Simulation summary

Within r²SCAN, T2-W5SiB2 is found to have a resistivity times mean free path along worst axis of 10.9 ×10⁻¹⁶ Ω m².
monoclinic La3Mg7Cu4 in C2/m was studied in r²SCAN, where its resistivity times mean free path along worst axis equals 29.0 ×10⁻¹⁶ Ω m².
Within r²SCAN, orthorhombic Cu5Sn in Cmmm is found to have a resistivity times mean free path along worst axis of 9.13 ×10⁻¹⁶ Ω m².
monoclinic Ca4Mg2Zn3 in C2/m was studied in r²SCAN, where its resistivity times mean free path along worst axis equals 21.7 ×10⁻¹⁶ Ω m².
monoclinic Ti4IrGa in C2/m was studied in r²SCAN, where its resistivity times mean free path along worst axis equals 24.4 ×10⁻¹⁶ Ω m².
tetragonal Y2Ir3GaSi4 in P-4m2 was studied in r²SCAN, where its resistivity times mean free path along worst axis equals 37.1 ×10⁻¹⁶ Ω m².
Within r²SCAN, tetragonal YOs2Si2 in I4/mmm is found to have a resistivity times mean free path along worst axis of 14.2 ×10⁻¹⁶ Ω m².
tetragonal Ca2YIn9 in P4/mmm was studied in r²SCAN, where its resistivity times mean free path along worst axis equals 13.3 ×10⁻¹⁶ Ω m².